Calculated properties

crystal & symmetry & case & method & remark & result \\
\hline
rhombohedral CaHgBr2 & R-3m, No. 166 & (11-20) slab, film 8.3 angstroms in thickness & HISS & - & theoretical VBM–CBM gap 3.36 eV \\
hexagonal CaAlAsO & P6_3mc, No. 186 & (11-20) slab, film 3.9 angstroms in thickness & DFT-LDA & - & E_vac − E_CBM 2.66 eV \\
MnTeMoO6 & - & neutral manganese vacancy (V_Mn) in a sheet, 36-atom simulation cell & r2SCAN+rVV10 & doubtful & E_vac − E_CBM 5.98 eV \\
rhombohedral SrHgO2 & R-3m, No. 166 & mercury-site silver (Ag_Hg), substitution level 1/7 & WC & - & total magnetic moment per cell 1 μ_B; highest spin moment of any atom 0.303 μ_B \\
rhombohedral MoNiAl10 & R-3, No. 148 & nickel-site palladium (Pd_Ni), substitution level 1/4 & r²SCAN & - & ΔE_sub -0.66 eV \\
rhombohedral Li8TaO6 & R-3, No. 148 & oxygen-site sulfur (S_O), 16.7% S substitution & r²SCAN & - & cell parameter along the c axis 16.15 Å; avg. dopant–NN distance (7 neighbors) 2.372 Å; per-atom volume change ΔV/V0 15.46 % \\
YScCSe & R3m & - & GGA-PBEsol & - & enthalpy of formation -1.16 eV per atom \\
akimotoite (MgSiO3) & - & silicon-site chromium (Cr_Si), substitution level 1/8 & PBEsol+SOC & doubtful: the run may have ended in a false, metastable or unconverged electronic or spin state & largest single-atom μ_orb (magnitude) 0.456 μ_B \\
monoclinic Zr4Nb2Fe3Zn3 & C2/m, No. 12 & - & SevenNet-0 (machine-learned potential) & - & Hill shear modulus 26.36 GPa; E_Hill 74.49 GPa; highest Gamma-point phonon wavenumber of the calculated cell 215.1 cm-1; Poisson's ratio (Hill) 0.413; polycrystalline P-wave velocity 4.839 km/s; shear sound speed (polycrystalline) 1.861 km/s \\
tetragonal Ca2MgAu & P4/mmm, No. 123 & (110) slab, film 7.6 angstroms in thickness & r²SCAN & - & surface energy γ 0.65 J m-2 \\
PtAu2Cu4 & I4/mmm & Ag substituting for Pt, 1 in 4 & HISS & - & average DOS within approximately ±0.4 eV of the Fermi level 0.214 states/eV per atom \\
tetragonal ordered W0.75Mo0.25 & P4/nmm, No. 129 & (100) slab, film 9.4 angstroms in thickness & r²SCAN & - & surface energy γ 4.15 J m-2 \\
IrCuO4 & I41md & neutral Ir vacancy, 24-atom cell, from the pure elements & r²SCAN & - & energy of formation 7.82 eV \\
Cd4SnSe5 & I4/mmm & (100) surface, 8.1 Å film & HISS & doubtful: this k-mesh is coarse for a metal & ionization energy 5.82 eV \\
tetragonal Ti3Ir4In & P4/mmm, No. 123 & neutral indium vacancy (V_In), 32-atom simulation cell & HSE & - & average DOS within approximately ±0.4 eV of the Fermi level 0.382 states/eV per atom \\
tetragonal FeCo2Ni2 & I4mm, No. 107 & - & r²SCAN & - & elastic constant C13 170.1 GPa; elastic constant C33 274.4 GPa; elastic constant C44 113.8 GPa; highest spin moment of any atom 2.921 μ_B; Poisson's ratio (Hill) 0.327; polycrystalline P-wave velocity 5.958 km/s \\
triclinic W2MoN3 & P1, No. 1 & neutral tungsten vacancy (V_W) (site 3 of 3), 36-atom simulation cell & r2SCAN+SOC & - & average DOS within approximately ±0.4 eV of the Fermi level 0.455 states/eV per atom \\
tetragonal LiCdPSe4 & I-4, No. 82 & neutral phosphorus vacancy (V_P), 35-atom simulation cell & r2SCAN50 & doubtful & theoretical largest energy gap near the Fermi level 3.520 eV \\
tetragonal Sn7C & P-4m2, No. 115 & - & PET-OMat-S (machine-learned potential) & - & atomic volume 30.8 A^3/atom \\
hexagonal Cr4ZnC2P & P-6m2, No. 187 & zinc-site indium (In_Zn), substitution level 1/4 & PET-OMat-S (machine-learned potential) & - & ΔE_sub 0.01 eV \\
hexagonal Sc2Co3Al & P6_3/mmc, No. 194 & (10-10) slab, film 13.0 angstroms in thickness & GGA-PBEsol & - & highest spin moment of any atom 0.840 μ_B \\
orthorhombic Mn2Pd5Sb & Pbam, No. 55 & - & GGA-PBEsol & - & a-axis lattice constant 5.489 Å; unit-cell edge length b 10.86 Å; cell parameter along the c axis 4.077 Å \\
CuRu5Pt2Zn2 & C2 & - & PET-OMAD-S (machine-learned potential) & - & atomic volume 13.5 A^3/atom \\
orthorhombic LaZnAl & Imm2, No. 44 & (100) slab, film 9.2 angstroms in thickness & r2SCAN+D4 & - & workfunction 3.39 eV \\
hexagonal CsS & P-62m, No. 189 & - & GGA-PBEsol & - & hole effective mass (harmonic mean over directions) 1.683 m₀ \\
V5Al3 & C2/m & Mo substituting for V (next to 4 Al and 8 V), 1 in 20 & HSE & - & ΔE_sub 0.24 eV \\
monoclinic Y6AuSe5 & C2/m, No. 12 & - & GGA-PBEsol & without LO-TO splitting & highest optical phonon frequency at Γ 205 cm-1 \\
Ti2PdSi2 & P4/mbm & (100) surface, 6.2 Å film & MS-B86bl & - & workfunction 3.62 eV \\
FrRb2Br3 & P-3m1 & (10-10) surface, 12.8 Å film & HSE & - & average nearest-neighbor distance 3.356 Å; slab thickness between the outermost nuclei 11.44 Å; min. internuclear distance 3.205 Å \\
rhombohedral PdNiCu2 & R-3m, No. 166 & (11-20) slab, film 3.9 angstroms in thickness & HSE & doubtful & workfunction 4.43 eV \\
TiPt7 & I4/mmm & (100) surface, 9.7 Å film & DFT-LDA & - & workfunction 5.50 eV \\
W2IrPt & P4/mmm & (110) surface, 3.9 Å film & r²SCAN & - & average nearest-neighbor distance 2.572 Å; slab thickness between the outermost nuclei 1.840 Å; min. internuclear distance 2.523 Å \\